First-principles data

When the hydrogen–titanium complex (H_i–Ti_Hf) in zircon-type HfSiO4 (charge +1, C1 symmetry, local vibrational mode: the 2nd highest of 4, a bend or wag of H across its bond to O) is calculated with HSE06 at r²SCAN's lattice (remark: may lie within the host's longitudinal optical band), the harmonic frequency is 1184 cm⁻¹.
When the band of the O-H stretch of OH bonded to Ge (one mode per cell) at the reacting site after the step O-H* + Hf(NEtMe)4 → O-Hf(NEtMe)3* + HNEtMe on fully passivated Ge(100)-2×1 with one OH on each dimer atom along one side of the row and one H on each along the other (1.3 nm² cell) is calculated with rev-vdW-DF2 (remark: the product may have lower forms), the harmonic vibrational frequency is 3576 cm⁻¹.
We ran RPBE at r²SCAN's lattice on N on P's site in zinc-blende GaP in F-43m (charge 0, Td symmetry, local vibrational mode: the only one, 3-fold degenerate) and found that its harmonic frequency calculated in the 64-atom host supercell with one k-point is 477 cm⁻¹.
We ran r²SCAN+rVV10 on a gain peak (mostly the umbrella of CH3 bonded to Si) in the infrared difference spectrum (after less before, reacting groups only, field normal to the surface, 20 cm-1 line width) of the step O-H* + SiMe2(NMe2)2 → O-SiMe2(NMe2)* + HNMe2 on hydroxylated α-Al2O3(0001), with 15.3 bridging OH per nm² (1.4 nm² cell) (remark: such values missed their lab check in r2SCAN+rVV10; the product may have lower forms) and found that its harmonic vibrational frequency is 1251 cm⁻¹.
We ran ωB97X-D3(BJ) on gaseous PtI3 (name: platinum triiodide) and found that its harmonic vibrational wavenumber (mode 2 of 6, in increasing order) is 32 cm⁻¹, its harmonic vibrational wavenumber (mode 3 of 6, in increasing order) is 54 cm⁻¹, its harmonic vibrational wavenumber (mode 4 of 6, in increasing order) is 190 cm⁻¹, its harmonic vibrational wavenumber (mode 5 of 6, in increasing order) is 227 cm⁻¹ and its harmonic vibrational wavenumber (mode 6 of 6, in increasing order) is 251 cm⁻¹.
We ran DFT (PBEsol) on the band of the bend of CH bonded to two C (the 6th highest in wavenumber of 6 such; one mode per cell) at the reacting site after the step O-H* + SiPh(OMe)3 → O-SiPh(OMe)2* + MeOH on a-SiO2 with 4.1 surface OH sites per nm² (1.5 nm² cell) (remark: such values missed their lab check in r2SCAN+rVV10; one small patch, and a learned potential made the glass; the product may have lower forms) and found that its harmonic vibrational frequency is 841 cm⁻¹.
When the band of the in-plane vibration of H bonded to three Co (the 3rd highest in wavenumber of 4 such; one mode per cell) on Co(0001), with a full layer of H in fcc hollows (0.8 nm² cell) is calculated with r²SCAN+rVV10 (remark: such values missed their lab check in r2SCAN+rVV10), the harmonic vibrational frequency is 974 cm⁻¹ and the harmonic wavenumber with deuterium substituted for hydrogen is 689 cm⁻¹.
We ran r²SCAN+rVV10 on the band of the antisymmetric C-H stretch of CH3 bonded to N (one mode per cell) at the reacting site after the step Si-H* + Hf(NEtMe)4 → Si-NEtMe* + HfH(NEtMe)3 on Si(100)-(2×1), with one H on each dimer atom (1.2 nm² cell) (remark: the product may have lower forms) and found that its harmonic vibrational frequency is 3083 cm⁻¹, its 0→1 transition wavenumber (Morse oscillator estimate) is 2949 cm⁻¹ and its harmonic wavenumber with deuterium substituted for hydrogen is 2283 cm⁻¹.
When Ca on Ga's site next to Li on Ga's site in wurtzite GaN in P63mc (charge -2, Cs symmetry, local vibrational mode: the 2nd highest of 5 found about its light atoms, mainly a stretch of N-Li, in a phonon gap) is calculated with PBEsol at r²SCAN's lattice (remark: its lab check passed, but had no case like this; the defect has a further local mode, which wasn't calculated; further local modes may be missing), the harmonic frequency is 486 cm⁻¹.
We ran ωB97X-D3(BJ) on gaseous SiH(OH) (name: hydrido(hydroxo)silicon) and found that its harmonic vibrational wavenumber (mode 1 of 6, in increasing order) is 672 cm⁻¹, its harmonic vibrational wavenumber (mode 2 of 6, in increasing order) is 809 cm⁻¹, its harmonic vibrational wavenumber (mode 3 of 6, in increasing order) is 875 cm⁻¹, its harmonic vibrational wavenumber (mode 4 of 6, in increasing order) is 968 cm⁻¹, its harmonic vibrational wavenumber (mode 5 of 6, in increasing order) is 2045 cm⁻¹ and its harmonic vibrational wavenumber (mode 6 of 6, in increasing order) is 3889 cm⁻¹.
When gaseous SOBr2⁻ (doublet, anion of: thionyl bromide) is calculated with ωB97X-D3(BJ), the harmonic vibrational wavenumber (mode 1 of 6, in increasing order) is 98 cm⁻¹, the harmonic vibrational wavenumber (mode 2 of 6, in increasing order) is 100 cm⁻¹, the harmonic vibrational wavenumber (mode 3 of 6, in increasing order) is 148 cm⁻¹, the harmonic vibrational wavenumber (mode 4 of 6, in increasing order) is 153 cm⁻¹, the harmonic vibrational wavenumber (mode 5 of 6, in increasing order) is 337 cm⁻¹ and the harmonic vibrational wavenumber (mode 6 of 6, in increasing order) is 1212 cm⁻¹.
We ran r2SCAN meta-GGA on Mg on Si's site next to P on Si's site in beta-Si3N4 in P63/m (charge -1, C1 symmetry, local vibrational mode: the 4th highest of 4 found about its light atoms, mostly of atoms other than the defect's P, in a phonon gap) (remark: its lab check passed, but had no case like this; further local modes may be missing) and found that its harmonic frequency is 783 cm⁻¹.
We ran PBEsol at r²SCAN's lattice on the hydrogen–gallium complex (H_i–Ga_Hf) in HfZrO4 in Pc (polar orthorhombic phase, Hf and Zr in alternate (001) planes, charge -2, C1 symmetry, local vibrational mode: the highest of 3) (remark: the structure may be metastable in r2SCAN) and found that its harmonic frequency is 1474 cm⁻¹.
We ran RPBE at r²SCAN's lattice on the oxygen–carbon complex (O_i–C_i) in 4H-SiC (4H polytype, charge +2, Cs symmetry, local vibrational mode: the 2nd highest of 6 found about its light atoms) (remark: further local modes may be missing) and found that its harmonic frequency is 1085 cm⁻¹.
We ran RPBE at r²SCAN's lattice on phosphorus at the indium position (P_In) in bixbyite In2O3 (charge +2, C2 symmetry, local vibrational mode: the highest of 4) (remark: its lab check passed, but had no case like this) and found that its harmonic frequency is 927 cm⁻¹.
We ran rev-vdW-DF2 on the band of the torsion of OH bonded to Hf (one mode per cell) at the reacting site before the step O-H* + ZnEt2 → O-ZnEt* + C2H6 on (-111) facet of monoclinic HfO2 hydroxylated to 2.3 terminal and 2.3 bridging OH sites per nm² (1.3 nm² cell) (remark: such values missed their lab check in r2SCAN+rVV10) and found that its harmonic vibrational frequency is 528 cm⁻¹.
We ran RPBE at r²SCAN's lattice on the hydrogen–hydrogen complex (H_i–H_i) in cubic BAs in F-43m (charge 0, C3v symmetry, local vibrational mode: the 2nd highest of 6, mainly a stretch of As-H) (remark: the cell may be too small) and found that its harmonic frequency calculated in the 64-atom host supercell with one k-point is 2041 cm⁻¹.
When the band of the rock of NH2 bonded to Si (mixed with the motion of the slab's own bonds; the higher in wavenumber of 2 such; one mode per cell) on a-Si2N2O surface (1.7 NH2 nm⁻², 3.4 OH nm⁻², 3.4 NH nm⁻²) (1.2 nm² cell) is calculated with DFT (PBEsol) (remark: such values missed their lab check in r2SCAN+rVV10; one small patch, and a learned potential made the glass), the harmonic vibrational frequency is 871 cm⁻¹.
We ran ωB97X-D3(BJ) on gaseous H2S⁺ (doublet, cation of: hydrogen sulfide) and found that its harmonic vibrational wavenumber (mode 1 of 3, in increasing order) is 1199 cm⁻¹, its harmonic vibrational wavenumber (mode 2 of 3, in increasing order) is 2640 cm⁻¹ and its harmonic vibrational wavenumber (mode 3 of 3, in increasing order) is 2643 cm⁻¹.
We ran r²SCAN+rVV10 on the band of the scissor of NH2 bonded to Al (6 modes per cell) on AlN(10-10) with 1 ML NH2 atop surface Al and 1 ML H atop surface N (one per site) (0.9 nm² cell) and found that its intensity-weighted mean harmonic frequency is 1560 cm⁻¹ and its harmonic wavenumber with deuterium substituted for hydrogen is 1154 cm⁻¹.
We ran ωB97X-D3(BJ) on gaseous PHCl (name: chlorohydridophosphorus) and found that its harmonic vibrational wavenumber (mode 1 of 3, in increasing order) is 552 cm⁻¹, its harmonic vibrational wavenumber (mode 2 of 3, in increasing order) is 910 cm⁻¹ and its harmonic vibrational wavenumber (mode 3 of 3, in increasing order) is 2415 cm⁻¹.
When gaseous Au(N2)⁻ (singlet, anion of: (dinitrogen)gold) is calculated with ωB97X-D3(BJ), the harmonic vibrational wavenumber (mode 1 of 3, in increasing order) is 31 cm⁻¹, the harmonic vibrational wavenumber (mode 2 of 3, in increasing order) is 72 cm⁻¹ and the harmonic vibrational wavenumber (mode 3 of 3, in increasing order) is 2496 cm⁻¹.
When interstitial F next to interstitial O in zinc-blende SiGe in F-43m (an ordered alloy, charge -1, Cs symmetry, local vibrational mode: the 5th highest of 7 found about its light atoms, in a phonon gap) is calculated with r2SCAN meta-GGA (remark: its lab check passed, but had no case like this; the defect has a further local mode, which wasn't calculated), the harmonic frequency is 280 cm⁻¹ and the harmonic vibrational frequency with silicon-30 substituted for silicon-28 at a site 1.63 Å from the defect's oxygen atom is 277 cm⁻¹.
We ran HSE06 at r²SCAN's lattice on S on As's site next to Si on As's site in zinc-blende GaAs in F-43m (charge 0, Cs symmetry, local vibrational mode: the 3rd highest of 3, mainly a stretch of Ga-Si) and found that its harmonic frequency calculated in the 64-atom host supercell with one k-point is 389 cm⁻¹.